crystal  symmetry  functional  formation energy [eV atom⁻¹]
Zr2GeN4  P-4m2  r2SCAN  -1.2
V4Mo2O13  P1  r2SCAN+U  -2.2
Ga2MoO6  P2/c  r2SCAN  -2.0
MnFe3Sc4O12  P31m  r2SCAN+U  -2.9